At the PBEsol0 level, Cu3VSe2Te2 (Cmm2, No. 35) (ordered, space group P1) (remark: doubtful: it includes the strain energy of another functional's geometry) shows a total-energy difference E − E(ordered Cmm2) of -0.022 meV/atom. At the HSE06 level, ordered Ga0.5In0.5P0.75As0.25 (I-4m2, No. 119) shows a total-energy difference E − E(ordered Cmm2) of 12.45 meV/atom. According to MACE-MPA-0 (machine-learned potential), V2MoO8 (P1) (Cm order) (remark: doubtful: a label or description may not fit the structure that was computed) has a total-energy difference E − E(ordered Cmm2) of 33.89 meV/atom.